r²SCAN gives NaGeSb (R3m) a density of 4.336 g/cm³, a mean distance to the nearest neighbour of 2.860 Å, a lattice constant a of 4.058 Å, a lattice constant c of 17.51 Å and a mean distance from the Sb site to its 3 nearest neighbours of 2.707 Å. r²SCAN gives LaZn<sub>2</sub>Ge<sub>2</sub> (C2/m) a density of 6.938 g/cm³, a mean distance to the nearest neighbour of 2.708 Å, a lattice constant a of 5.941 Å, a lattice constant b of 5.937 Å, a lattice constant c of 6.355 Å and a β of the conventional cell of 117.6 °.